When ruthenium at the Σ7 (321)[-111] symmetric tilt grain boundary in fcc iridium (one impurity atom per 0.83 nm²) is calculated with GGA-PBEsol (remark: the same calculation in r2SCAN missed its lab check), the impurity segregation energy from substitutional solution in bulk iridium, energetically most favourable site (negative if bound) is -0.03 eV.